DFT results

Formula & Symmetry & System & Functional & Remark & Result \\
\hline
bcc tantalum metal & - & - & PBEsol & - & electronic DOS in a window of about ±0.2 eV centered on the Fermi energy 1.358 states/eV per atom; average electron speed at the Fermi level 5.868 10⁵ m/s \\
ordered NbSnS$_{2.5}$Se$_{1.5}$ & Cm & - & LDA & - & average volume per atom 22.1 Å3/atom \\
ordered Mg$_{0.375}$Cd$_{0.125}$Zn$_{0.5}$O & Pm & - & SevenNet-l3i5 (machine-learned potential) & - & G$_{H}$ 36.64 GPa; E$_{VRH}$ 99.62 GPa \\
CdMnTa2O7 & Ima2 & - & r²SCAN & - & magnetization M 0.00 Bohr magnetons per atom \\
1T-tin(IV) sulfide & - & +0.8% (0001) biaxial strain & PBE+D3(BJ) & - & strain component in the direction normal to (0001) -0.756 % \\
Cr2S2Se & - & sheet & PBEsol & doubtful & magnetization M 1.20 Bohr magnetons per atom \\
sodium indate (NaInO$_{2}$) & R$\bar{3}$m & at 20 GPa & PET-MAD-S 1.6+D3(BJ) (machine-learned potential) & - & average volume per atom 10.5 Å3/atom \\
zinc silicon nitride (ZnSiN$_{2}$) & R3m & uniaxial strain ∥ [11$\bar{2}$0]: -1.5% & GLLB-SC & - & theoretical E$_{gap}$ 1.83 eV \\